Calculated properties

dissociative ionization of gas-phase NbFCl by electron impact to give NbCl⁺ + F + 2e⁻; r2SCAN-D4//ωB97X-D3(BJ) (remark: not checked against measurements); thermochemical reaction threshold ΔE(0 K): 13.72 eV